Calculated properties

According to r2SCAN+U, TlMoF4 (space group C2/c) has an electron occupation of the 6s subshell per thallium atom of 1.8, a barycentre of the filled part of the Tl 6s band referenced to the valence band edge Ev of -2.78 eV, an electron occupation of the 6p subshell per thallium atom of 0.5, a barycentre of the filled part of the Tl 6p band referenced to the valence band edge Ev of -3.82 eV, an electron occupation of the 4d subshell per molybdenum atom of 3.8 and a barycentre of the filled part of the Mo 4d band referenced to the valence band edge Ev of -2.51 eV.
At the r²SCAN level, TlPaOS2 (space group P4/mmm) shows an electron occupation of the 6s subshell per thallium atom of 1.9, a barycentre of the filled part of the Tl 6s band referenced to the valence band edge Ev of -3.57 eV, an electron occupation of the 6p subshell per thallium atom of 0.8, a barycentre of the filled part of the Tl 6p band referenced to the valence band edge Ev of -3.22 eV, an electron occupation of the 6d subshell per protactinium atom of 2.2 and a barycentre of the filled part of the Pa 6d band referenced to the valence band edge Ev of -4.34 eV.